| compound | case | theory | remark | result |
|---|---|---|---|---|
| an isolated pair of neutral Ga and Cs atoms | lowest electronic state found, spin-unrestricted | scalar-relativistic r2SCAN | - | ⟨S^2⟩ at 0.7 Å separation 2.15; ⟨S^2⟩ at 0.8 Å separation 2.03; ⟨S^2⟩ at 0.9 Å separation 2.02; ⟨S^2⟩ at 1 Å separation 2.02; ⟨S^2⟩ at 1.1 Å separation 2.02; ⟨S^2⟩ at 1.2 Å separation 2.02 |
| single gas-phase pair of neutral He and Mg atoms | spin-polarized (unrestricted), lowest state found | scalar-relativistic r2SCAN | - | ⟨S^2⟩ at 1.2 Å separation 0.00; ⟨S^2⟩ at 1.3 Å separation 0.00; ⟨S^2⟩ at 1.4 Å separation 0.00; ⟨S^2⟩ at 1.5 Å separation 0.00; ⟨S^2⟩ at 1.6 Å separation 0.00; ⟨S^2⟩ at 1.8 Å separation 0.00 |
| single gas-phase pair of neutral V and Bi atoms | spin-polarized (unrestricted), lowest state found | scalar-relativistic r2SCAN | - | ⟨S^2⟩ at 2.2 Å separation 2.87; ⟨S^2⟩ at 2.4 Å separation 3.27 |
| single gas-phase pair of neutral N and O atoms | spin-polarized (unrestricted), lowest state found | scalar-relativistic r2SCAN | - | ⟨S^2⟩ at 0.6 Å separation 0.75; ⟨S^2⟩ at 0.7 Å separation 0.75; ⟨S^2⟩ at 0.8 Å separation 0.75; ⟨S^2⟩ at 0.9 Å separation 0.75; ⟨S^2⟩ at 1 Å separation 0.75 |
| an isolated pair of neutral Mg and Kr atoms | lowest electronic state found, spin-unrestricted | scalar-relativistic r2SCAN | - | ⟨S^2⟩ at 0.2 Å separation 2.00; ⟨S^2⟩ at 0.25 Å separation 2.00; ⟨S^2⟩ at 0.3 Å separation 1.00; ⟨S^2⟩ at 0.35 Å separation 1.00; ⟨S^2⟩ at 0.4 Å separation 1.00; ⟨S^2⟩ at 0.45 Å separation 1.00 |
| isolated neutral Re–Re atom pair | spin-polarized (unrestricted), lowest state found | scalar-relativistic r2SCAN | - | ⟨S^2⟩ at 1.6 Å separation 2.02; ⟨S^2⟩ at 1.8 Å separation 2.02; ⟨S^2⟩ at 2 Å separation 2.65 |
| single gas-phase pair of neutral K and Rb atoms | spin-polarized (unrestricted), lowest state found | scalar-relativistic r2SCAN | - | ⟨S^2⟩ at 0.25 Å separation 0.00; ⟨S^2⟩ at 0.3 Å separation 0.00; ⟨S^2⟩ at 0.35 Å separation 0.00; ⟨S^2⟩ at 0.4 Å separation 2.00; ⟨S^2⟩ at 0.45 Å separation 0.00; ⟨S^2⟩ at 0.5 Å separation 0.00 |
| single gas-phase pair of neutral Ag and Cd atoms | spin-polarized (unrestricted), lowest state found | scalar-relativistic r2SCAN | - | ⟨S^2⟩ at 0.8 Å separation 0.75; ⟨S^2⟩ at 0.9 Å separation 3.77; ⟨S^2⟩ at 1 Å separation 3.76; ⟨S^2⟩ at 1.1 Å separation 3.76; ⟨S^2⟩ at 1.2 Å separation 3.76; ⟨S^2⟩ at 1.3 Å separation 0.76 |
| single gas-phase pair of neutral Li and B atoms | spin-polarized (unrestricted), lowest state found | scalar-relativistic r2SCAN | - | ⟨S^2⟩ at 0.25 Å separation 2.01; ⟨S^2⟩ at 0.3 Å separation 2.01; ⟨S^2⟩ at 0.35 Å separation 2.02; ⟨S^2⟩ at 0.4 Å separation 2.02; ⟨S^2⟩ at 0.45 Å separation 2.02; ⟨S^2⟩ at 0.5 Å separation 2.02 |
| single gas-phase pair of neutral N and Pd atoms | spin-polarized (unrestricted), lowest state found | scalar-relativistic r2SCAN | - | ⟨S^2⟩ at 0.45 Å separation 3.76; ⟨S^2⟩ at 0.5 Å separation 3.76; ⟨S^2⟩ at 0.6 Å separation 0.77; ⟨S^2⟩ at 0.7 Å separation 0.76; ⟨S^2⟩ at 0.8 Å separation 0.76; ⟨S^2⟩ at 0.9 Å separation 0.76 |
| single gas-phase pair of neutral Ge and Ba atoms | spin-polarized (unrestricted), lowest state found | scalar-relativistic r2SCAN | - | ⟨S^2⟩ at 0.3 Å separation 0.00; ⟨S^2⟩ at 0.35 Å separation 0.00; ⟨S^2⟩ at 0.4 Å separation 2.00; ⟨S^2⟩ at 0.45 Å separation 1.00; ⟨S^2⟩ at 0.5 Å separation 2.01; ⟨S^2⟩ at 0.6 Å separation 12 |
| single gas-phase pair of neutral Na and Cs atoms | spin-polarized (unrestricted), lowest state found | scalar-relativistic r2SCAN | - | ⟨S^2⟩ at 1.2 Å separation 0.00; ⟨S^2⟩ at 1.3 Å separation 0.00; ⟨S^2⟩ at 1.4 Å separation 0.00; ⟨S^2⟩ at 1.5 Å separation 0.00; ⟨S^2⟩ at 1.6 Å separation 0.00; ⟨S^2⟩ at 1.8 Å separation 0.00 |
| single gas-phase pair of neutral Ba and Pt atoms | spin-polarized (unrestricted), lowest state found | scalar-relativistic r2SCAN | - | ⟨S^2⟩ at 1.5 Å separation 0.00; ⟨S^2⟩ at 1.6 Å separation 0.00; ⟨S^2⟩ at 1.8 Å separation 0.00; ⟨S^2⟩ at 2 Å separation 0.00; ⟨S^2⟩ at 2.2 Å separation 0.00 |
| single gas-phase pair of neutral Mg and Te atoms | spin-polarized (unrestricted), lowest state found | scalar-relativistic r2SCAN | - | ⟨S^2⟩ at 2 Å separation 0.00; ⟨S^2⟩ at 2.2 Å separation 0.00; ⟨S^2⟩ at 2.4 Å separation 0.00 |
| single gas-phase pair of neutral Ar and Co atoms | spin-polarized (unrestricted), lowest state found | scalar-relativistic r2SCAN | - | ⟨S^2⟩ at 1.8 Å separation 1.31; ⟨S^2⟩ at 2 Å separation 3.76; ⟨S^2⟩ at 2.2 Å separation 3.76; ⟨S^2⟩ at 2.4 Å separation 3.76; ⟨S^2⟩ at 2.6 Å separation 3.76; ⟨S^2⟩ at 2.8 Å separation 3.76 |
| an isolated pair of neutral Sr and Tl atoms | lowest electronic state found, spin-unrestricted | scalar-relativistic r2SCAN | - | ⟨S^2⟩ at 0.35 Å separation 0.75; ⟨S^2⟩ at 0.4 Å separation 3.76; ⟨S^2⟩ at 0.45 Å separation 8.76; ⟨S^2⟩ at 0.5 Å separation 8.76; ⟨S^2⟩ at 0.6 Å separation 8.76; ⟨S^2⟩ at 0.7 Å separation 0.78 |
| single gas-phase pair of neutral S and Se atoms | spin-polarized (unrestricted), lowest state found | scalar-relativistic r2SCAN | - | ⟨S^2⟩ at 0.2 Å separation 2.00; ⟨S^2⟩ at 0.25 Å separation 2.00; ⟨S^2⟩ at 0.3 Å separation 2.00; ⟨S^2⟩ at 0.35 Å separation 6.01; ⟨S^2⟩ at 0.4 Å separation 6.01; ⟨S^2⟩ at 0.45 Å separation 6.01 |
| an isolated pair of neutral Ir and Pt atoms | lowest electronic state found, spin-unrestricted | scalar-relativistic r2SCAN | - | ⟨S^2⟩ at 1 Å separation 3.76; ⟨S^2⟩ at 1.1 Å separation 3.76; ⟨S^2⟩ at 1.2 Å separation 0.76; ⟨S^2⟩ at 1.3 Å separation 0.76; ⟨S^2⟩ at 1.4 Å separation 0.76; ⟨S^2⟩ at 1.5 Å separation 0.76 |
| single gas-phase pair of neutral Ar and K atoms | spin-polarized (unrestricted), lowest state found | scalar-relativistic r2SCAN | - | ⟨S^2⟩ at 0.15 Å separation 1.37; ⟨S^2⟩ at 0.2 Å separation 8.75; ⟨S^2⟩ at 0.25 Å separation 0.78; ⟨S^2⟩ at 0.3 Å separation 3.75; ⟨S^2⟩ at 0.35 Å separation 3.75; ⟨S^2⟩ at 0.4 Å separation 0.76 |
| single gas-phase pair of neutral Cl and I atoms | spin-polarized (unrestricted), lowest state found | scalar-relativistic r2SCAN | - | ⟨S^2⟩ at 0.6 Å separation 6.01; ⟨S^2⟩ at 0.7 Å separation 6.01; ⟨S^2⟩ at 0.8 Å separation 6.01; ⟨S^2⟩ at 0.9 Å separation 2.01; ⟨S^2⟩ at 1 Å separation 0.00; ⟨S^2⟩ at 1.1 Å separation 0.00 |
| an isolated pair of neutral As and Ag atoms | lowest electronic state found, spin-unrestricted | scalar-relativistic r2SCAN | the basis may hold a barely bound electron too tightly | ⟨S^2⟩ at 0.35 Å separation 1.00 |
| single gas-phase pair of neutral Cu and Kr atoms | spin-polarized (unrestricted), lowest state found | scalar-relativistic r2SCAN | - | ⟨S^2⟩ at 1.2 Å separation 0.75; ⟨S^2⟩ at 1.3 Å separation 0.75; ⟨S^2⟩ at 1.4 Å separation 0.75; ⟨S^2⟩ at 1.5 Å separation 0.75; ⟨S^2⟩ at 1.6 Å separation 0.75; ⟨S^2⟩ at 1.8 Å separation 0.75 |
| an isolated pair of neutral B and As atoms | lowest electronic state found, spin-unrestricted | scalar-relativistic r2SCAN | - | ⟨S^2⟩ at 1.4 Å separation 0.00; ⟨S^2⟩ at 1.5 Å separation 0.00; ⟨S^2⟩ at 1.6 Å separation 2.01 |
| an isolated pair of neutral Si and Ga atoms | lowest electronic state found, spin-unrestricted | scalar-relativistic r2SCAN | - | ⟨S^2⟩ at 0.2 Å separation 0.75; ⟨S^2⟩ at 0.25 Å separation 0.75; ⟨S^2⟩ at 0.3 Å separation 0.75; ⟨S^2⟩ at 0.35 Å separation 0.75; ⟨S^2⟩ at 0.4 Å separation 0.75; ⟨S^2⟩ at 0.45 Å separation 0.75 |
| single gas-phase pair of neutral Mn and Ir atoms | spin-polarized (unrestricted), lowest state found | scalar-relativistic r2SCAN | - | ⟨S^2⟩ at 0.3 Å separation 2.01; ⟨S^2⟩ at 0.35 Å separation 2.01; ⟨S^2⟩ at 0.4 Å separation 2.01; ⟨S^2⟩ at 0.45 Å separation 2.02; ⟨S^2⟩ at 0.5 Å separation 2.02; ⟨S^2⟩ at 0.6 Å separation 6.01 |
| single gas-phase pair of neutral Al and Zn atoms | spin-polarized (unrestricted), lowest state found | scalar-relativistic r2SCAN | - | ⟨S^2⟩ at 0.5 Å separation 0.76; ⟨S^2⟩ at 0.6 Å separation 0.76; ⟨S^2⟩ at 0.7 Å separation 1.52; ⟨S^2⟩ at 0.8 Å separation 3.75; ⟨S^2⟩ at 0.9 Å separation 3.75; ⟨S^2⟩ at 1 Å separation 3.75 |
| single gas-phase pair of neutral Ta and Au atoms | spin-polarized (unrestricted), lowest state found | scalar-relativistic r2SCAN | - | ⟨S^2⟩ at 0.45 Å separation 2.03; ⟨S^2⟩ at 0.5 Å separation 2.00; ⟨S^2⟩ at 0.6 Å separation 2.01; ⟨S^2⟩ at 0.7 Å separation 2.01; ⟨S^2⟩ at 0.8 Å separation 6.01; ⟨S^2⟩ at 0.9 Å separation 6.01 |
| single gas-phase pair of neutral Si and S atoms | spin-polarized (unrestricted), lowest state found | scalar-relativistic r2SCAN | - | ⟨S^2⟩ at 0.4 Å separation 2.01; ⟨S^2⟩ at 0.45 Å separation 2.00; ⟨S^2⟩ at 0.5 Å separation 2.00; ⟨S^2⟩ at 0.6 Å separation 0.00; ⟨S^2⟩ at 0.7 Å separation 0.00; ⟨S^2⟩ at 0.8 Å separation 0.00 |
| single gas-phase pair of neutral Zn and Tl atoms | spin-polarized (unrestricted), lowest state found | scalar-relativistic r2SCAN | - | ⟨S^2⟩ at 1.4 Å separation 3.76; ⟨S^2⟩ at 1.5 Å separation 0.76; ⟨S^2⟩ at 1.6 Å separation 0.76; ⟨S^2⟩ at 1.8 Å separation 0.76; ⟨S^2⟩ at 2 Å separation 0.76; ⟨S^2⟩ at 2.2 Å separation 0.76 |
| single gas-phase pair of neutral N and Br atoms | spin-polarized (unrestricted), lowest state found | scalar-relativistic r2SCAN | - | ⟨S^2⟩ at 0.9 Å separation 2.01; ⟨S^2⟩ at 1 Å separation 2.01; ⟨S^2⟩ at 1.1 Å separation 2.01; ⟨S^2⟩ at 1.2 Å separation 2.01; ⟨S^2⟩ at 1.3 Å separation 2.01; ⟨S^2⟩ at 1.4 Å separation 2.01 |
| an isolated pair of neutral Ne and La atoms | lowest electronic state found, spin-unrestricted | scalar-relativistic r2SCAN | - | ⟨S^2⟩ at 0.2 Å separation 0.75; ⟨S^2⟩ at 0.25 Å separation 0.75; ⟨S^2⟩ at 0.3 Å separation 0.75; ⟨S^2⟩ at 0.35 Å separation 0.75; ⟨S^2⟩ at 0.4 Å separation 0.75; ⟨S^2⟩ at 0.45 Å separation 3.76 |
| single gas-phase pair of neutral V and Fe atoms | spin-polarized (unrestricted), lowest state found | scalar-relativistic r2SCAN | - | ⟨S^2⟩ at 0.5 Å separation 0.77; ⟨S^2⟩ at 0.6 Å separation 0.76; ⟨S^2⟩ at 0.7 Å separation 0.76; ⟨S^2⟩ at 0.8 Å separation 0.77; ⟨S^2⟩ at 0.9 Å separation 0.77; ⟨S^2⟩ at 1 Å separation 0.77 |